Computed values

compound & symmetry & method & result \\
\hline
cubic MnFeCoGe & F-43m & r2SCAN & absorption cross section per particle volume (C_abs/V) for a small sphere immersed in water, 400 to 700 nm 6.9 μm²/μm³; absorption cross section per particle volume (C_abs/V) for a small sphere immersed in water, 700 to 1350 nm 4.4 μm²/μm³ \\
KAm(NH2)4 & C2/c & r2SCAN & avg. Bader vol. (K) 21.1 Å3; avg. Bader vol. (Am) 19.6 Å3; avg. Bader vol. (N) 19.4 Å3; avg. Bader vol. (H) 5.5 Å3 \\
rhombohedral CaSc2HfS6 & R3 & r2SCAN & compression modulus 79 GPa \\
rhombohedral BaBiO3 & R-3 & r2SCAN & solar absorptivity of the opaque material 80 %; visible light transmittance of a 10 nm film 91 %; width of the hyperbolic frequency range 0.42 eV; absorptive part ε2 of the interband dielectric function averaged from 800 to 2500 nm 4.8 \\